beta-AgAlO2, -1% biaxial strain in the (001) plane / PBEsol / photon energy at which the absorption coefficient reaches 10 μm⁻¹: 3.525 eV / reflectivity R(λ = 589 nm): 13.78 % / n at 589 nm: 2.165 / extinction coefficient k at 589 nm: 0.162 / n at 193 nm: 2.079 / extinction coefficient k at 193 nm: 0.869
2H-WTe2, -0.75% uniaxial strain along [11-20] / MN12-SX (remark: doubtful) / photon energy at which the absorption coefficient reaches 10 μm⁻¹: 1.684 eV
orthorhombic InNbF8 (space group Amm2) / HSE06+D3 / photon energy at which the absorption coefficient reaches 10 μm⁻¹: 7.076 eV / reflectivity R(λ = 589 nm): 4.675 % / n at 589 nm: 1.552 / extinction coefficient k at 589 nm: 0.000 / n at 193 nm: 1.806 / extinction coefficient k at 193 nm: 0.010
monoclinic InGa6P4Sb3 (space group Cm) / r2SCAN / photon energy at which the absorption coefficient reaches 10 μm⁻¹: 2.006 eV / reflectivity R(λ = 589 nm): 38.77 % / n at 589 nm: 4.214 / n at 193 nm: 1.114 / extinction coefficient k at 193 nm: 2.614
monoclinic Au2HgSiSSe3 (space group Cm) / r2SCAN / photon energy at which the absorption coefficient reaches 10 μm⁻¹: 2.132 eV / reflectivity R(λ = 589 nm): 32.95 % / n at 589 nm: 3.642 / extinction coefficient k at 589 nm: 0.427 / n at 193 nm: 1.840 / extinction coefficient k at 193 nm: 1.696
orthorhombic GaSeCl (space group Pmmn) / MS1 / photon energy at which the absorption coefficient reaches 10 μm⁻¹: 2.640 eV / reflectivity R(λ = 589 nm): 24.51 % / n at 589 nm: 2.959 / extinction coefficient k at 589 nm: 0.068 / n at 193 nm: 2.211 / extinction coefficient k at 193 nm: 1.467
SnMgSe2 (space group Pmmn) / r2SCAN+rVV10 (remark: doubtful) / photon energy at which the absorption coefficient reaches 10 μm⁻¹: 1.409 eV / extinction coefficient k at 589 nm: 1.945
trigonal ordered K0.5Na0.5Zn0.5Cd0.5Sb0.5As0.5 (space group P3m1) / r2SCAN / photon energy at which the absorption coefficient reaches 10 μm⁻¹: 1.953 eV / reflectivity R(λ = 589 nm): 33.69 % / n at 589 nm: 3.685 / extinction coefficient k at 589 nm: 0.527 / n at 193 nm: 1.225 / extinction coefficient k at 193 nm: 1.456
orthorhombic SrPbHf2O6 (space group Imm2) / OFR2 / photon energy at which the absorption coefficient reaches 10 μm⁻¹: 4.093 eV / reflectivity R(λ = 589 nm): 17.25 % / n at 589 nm: 2.421 / extinction coefficient k at 589 nm: 0.000 / n at 193 nm: 2.281 / extinction coefficient k at 193 nm: 1.883
GaAlSTeSe (space group P1), -1.5% biaxial strain in the (100) plane, other dimensions held / r2SCAN / photon energy at which the absorption coefficient reaches 10 μm⁻¹: 2.931 eV / reflectivity R(λ = 589 nm): 23.52 % / n at 589 nm: 2.883 / extinction coefficient k at 589 nm: 0.000 / n at 193 nm: 1.998 / extinction coefficient k at 193 nm: 2.255
tetragonal Ag3CuS2 (space group I41/a), -0.8% biaxial strain in the (001) plane / PBEsol / photon energy at which the absorption coefficient reaches 10 μm⁻¹: 1.663 eV / reflectivity R(λ = 589 nm): 41.73 % / n at 589 nm: 4.108 / n at 193 nm: 1.727 / extinction coefficient k at 193 nm: 1.728
orthorhombic InSeCl (space group Pmmn) / r2SCAN+D3(BJ) / photon energy at which the absorption coefficient reaches 10 μm⁻¹: 2.850 eV / reflectivity R(λ = 589 nm): 21.72 % / n at 589 nm: 2.744 / extinction coefficient k at 589 nm: 0.065 / n at 193 nm: 2.165 / extinction coefficient k at 193 nm: 1.652
monoclinic HgCN2 (space group P21/c), -1.5% biaxial strain in the (001) plane / r2SCAN+rVV10 / photon energy at which the absorption coefficient reaches 10 μm⁻¹: 3.231 eV / reflectivity R(λ = 589 nm): 16.88 % / n at 589 nm: 2.394 / extinction coefficient k at 589 nm: 0.000 / n at 193 nm: 2.116 / extinction coefficient k at 193 nm: 1.207
BaAs3 (space group P21/c), on the lattice of BaP3 / revPBE0 / photon energy at which the absorption coefficient reaches 10 μm⁻¹: 2.486 eV / reflectivity R(λ = 589 nm): 33.50 % / n at 589 nm: 3.748 / extinction coefficient k at 589 nm: 0.002 / n at 193 nm: 2.310 / extinction coefficient k at 193 nm: 2.346
thortveitite (Sc2Si2O7), at 10 GPa / HSE06 / photon energy at which the absorption coefficient reaches 10 μm⁻¹: 7.353 eV / reflectivity R(λ = 589 nm): 7.552 % / n at 589 nm: 1.758 / extinction coefficient k at 589 nm: 0.000 / n at 193 nm: 2.030 / extinction coefficient k at 193 nm: 0.000; vs experiment: Sc2Si2O7 (thortveitite, C2/m) at ambient pressure: refractive index 1.809 (single crystal, at 589 nm, greatest principal value)
tetragonal Ga5H9 (space group I4mm) / r2SCAN+D3(BJ) / photon energy at which the absorption coefficient reaches 10 μm⁻¹: 3.297 eV / reflectivity R(λ = 589 nm): 14.62 % / n at 589 nm: 2.238 / extinction coefficient k at 589 nm: 0.000 / n at 193 nm: 1.618 / extinction coefficient k at 193 nm: 1.253